First-principles data

1. adsorbate-free Pt(111), Ge atom (in GeH; bonded to H, and to 3 Pt of the surface) of reacted GeH4 (split into GeH (on Pt) and 3 × H (on Pt)), adsorption density 0.94 nm⁻²: r2SCAN on r2SCAN+rVV10 geometries (remark: other products may be lower) ground-state QTAIM charge of Ge 0.96 e, q_Bader(Ge) with the core hole (hole charge included) 0.66 e, adsorbate's uptake of Bader electrons in response to core ionisation (overstates the charge transfer) 1.23
2. 4H-SiC in P63mc, Bi on C's site, on the 2b site with 4 Si neighbours at a mean 1.88 Å, in the growth that favours it most, with chemical potentials relative to the elements of 0 eV for Bi and -0.59 eV for C: r2SCAN with HSE06 band edges (remark: not converged with the cell's size; the defect may not keep this charge in a larger cell; an unsure finite-size correction; not checked against measurements) ΔEf(q = +4) with the Fermi energy at the VBM 6.98 eV
3. amorphous In-Ga-Zn-O (In:Ga:Zn = 2:3:1), hydroxyl's O at interstitial H (charge -1; with two electrons trapped on metals): HSE06 ΔSCF on r2SCAN geometries (remark: a learned potential made the glass; some sites may ionize in a larger cell; some sites aren't minima in HSE06; some sites include a lasting rearrangement of the glass; most sites are probably less stable than at charge +1) 1-sigma scatter of the oxygen 1s core-electron binding energy shift (ΔCEBE) across 34 sites 0.50 eV
4. zinc-blende GaAs in F-43m, vanadium (V, which isn't a vacancy) on Ga's site, in its lowest form at each charge: HSE06 (remark: a charge isn't stable at this strain) ε(0/-1) − E_VBM at ΔV/V = +1.5% (hydrostatic) 1.185 eV, ε(0/-1) − E_VBM at +2% (001) biaxial strain, lowest-energy orientation 0.993 eV
5. Ga dangling bond with two As and one O back-bond near the Al2O3/cation-terminated In0.5Ga0.5As(001) interface, 0.5 Å into the In0.5Ga0.5As from interface 2, the lower cation-terminated (001) face of In0.5Ga0.5As against Al2O3, total charge 0, reaction: among the atoms of Ga-H + HCl, a step that breaks Ga-H, Al-O, Al-O and O-H and forms Ga-Cl, In-Cl and H-H: HSE06 (remark: one path at one site in one model; an end point may not be fully relaxed; the start differs between HSE06 and r2SCAN; not checked against measurements) reaction energy -0.65 eV
6. monoclinic hafnium(IV) oxide, C_{O}-W_{Hf} complex, charge -1, spin 1/2, on the O site with 4 Hf at a mean 2.20 Å, about C1 symmetry, nucleus: C with 1 W at 1.85 Å and 3 Hf at 2.26 to 2.32 Å, part of the defect, 1.85 Å from the atom with the most spin: PBEsol on HSE06 geometries isotropic HFCC for ¹³C -8.91 MHz, b(¹³C) (where A∥ = a + 2b) 2.97 MHz, ∫(ρ↑ − ρ↓) dV over the atom's Voronoi cell -0.028 electrons
7. α-cristobalite SiO2(101) surface with 4.9 single silanol groups/nm², reaction O-SiI3* + H2O → O-SiI2(OH)* + HI (co-reactant's ligand exchange; following O-H* + SiI4 → O-SiI3* + HI; the grafted Si is bonded to one O of the surface), lateral cell size 1.63 nm²: transition-state theory on r2SCAN+rVV10 (remark: this method missed its lab check on barriers) log10 of the first-order rate constant in s⁻¹ for barrier crossing from the adsorbed state at 300 °C 5.0, log10 of the first-order rate constant in s⁻¹ for barrier crossing from the adsorbed state at 400 °C 5.9
8. rutile tin(IV) oxide in P4_2/mnm, Ir_{Sn}, charge +2, spin 1/2, about D2h symmetry, nucleus: O with 3 Sn at 2.05 to 2.08 Å, 3.8 Å from the atom with the most spin, mean of 4 alike: HSE06 ¹⁷O isotropic hyperfine coupling constant -2.73 MHz, electron–nuclear dipolar coupling constant T for ¹⁷O (A∥ = A_iso + 2T) -1.22 MHz, ¹⁷O quadrupolar coupling constant CQ 6.73 MHz, quadrupolar asymmetry parameter ηQ 0.15, ∫(ρ↑ − ρ↓) dV over the atom's Voronoi cell 0.006 electrons, site-projected net spin of p character (PAW sphere) 0.006 electrons
9. aluminium nitride, Hf_{Al}-Zn_{Al} complex, charge -1, spin 1/2, about Cs symmetry, nucleus: Zn with 4 N at 2.00 to 2.05 Å, part of the defect, 3.05 Å from the atom with the most spin: HSE06 (remark: the isotropic part lacks core polarization) ⁶⁷Zn principal hyperfine coupling constant (smallest in magnitude) -0.03 MHz, intermediate-magnitude principal value of the ⁶⁷Zn hyperfine tensor -0.23 MHz, ⁶⁷Zn principal hyperfine coupling constant (largest in magnitude) -0.26 MHz
10. indium monophosphide, H_{P}, charge state 0, optimized geometry with off-center H, similar to an interstitial-vacancy complex: PBEsol (partly with r2SCAN force constants) + T-matrix (remark: not checked against measurements) ν_res, lowest resonant scattering frequency of phonons, sharp or broad, from phase shifts 1.4 THz
11. hydrolysis of the Si–H bond of the silicon cluster model Si(SiH3)3-H in water, extra explicit H2O: 4, medium: pure water, mechanism: associative: ωB97M-V/C-PCM//B3LYP-D4 (remark: this method missed its lab check) ΔG(separated reactants → reactant complex) at 25 °C 31.7 kJ mol⁻¹, G(TS1) − ΣG(isolated reactants) at 25 °C (Si–O bond formation and 2 H transfers) 131.8 kJ mol⁻¹, Gibbs free energy of the intermediate (adduct) relative to the separated reactants at 25 °C 130.7 kJ mol⁻¹, ΔG(separated reactants → TS2) at 25 °C (2 H transfers with Si–H bond breaking) 141.4 kJ mol⁻¹, Gibbs free energy change from the separated reactants to the product complex at 25 °C -13.9 kJ mol⁻¹
12. clean (10-10) surface of GaN strained in-plane by −1.5%, reaction NH3(g) → NH2* + H* (dissociative adsorption; NH2 goes to the Ga atom and H to the N atom) at two bonded surface atoms (bare Ga and bare N), lateral cell area of 1.28 nm²: RPBE//r2SCAN+rVV10 (remark: r2SCAN+rVV10 missed its lab check on barriers; a state may be no true minimum) backward reaction barrier 1.15 eV